1. Ni(CO)₄* → Ni(CO)₃* + CO* on the Ni/Si-terminated NiSi(010) surface (b < a < c): optB88-vdW//rev-vdW-DF2 (remark: the same calculation in rev-vdW-DF2 missed its lab check; it probably has a faster way to split) activation barrier relative to the adsorbed reactant 0.20 eV, transition-state energy referenced to the vapour-phase reactant -1.28 eV
2. gas-phase reaction Ag(hfac)(vtms) → Ag(hfac) + SiMe3(vinyl), hfac: hexafluoroacetylacetonato, vtms: vinyltrimethylsilane: CCSD(T)//PBE0-D3(BJ) (remark: not checked against measurements) BDE at 298 K 134.5 kJ/mol
3. amorphous InGaZnO4, Ga atom (bonded to 5 O; 3.38 Å from the defect) at an O vacancy holding two H (charge 0; as two H on metals; the missing O was bonded to 2 In and 1 Zn; nearest metals In at 2.0 Å, In at 2.4 Å, Zn at 3.2 Å, Ga at 3.3 Å and Ga at 3.6 Å): r2SCAN meta-GGA (remark: not checked against measurements; a learned potential made the glass; with the core hole its sign may differ) initial-state ΔBE(Ga 1s) vs. the Ga mean in the defect-free film -0.24 eV, initial-state Ga 1s core-level shift (CLS) from the same atom's binding energy in the pristine structure 0.01 eV
4. Ca₂MgPd₂ in Immm, no. 71, crystal structure from r²SCAN, cell edges a, b, c in order of increasing length: DFT (PBEsol) specific Sharvin conductance, (111) plane 0.545 ×10¹⁵ S/m²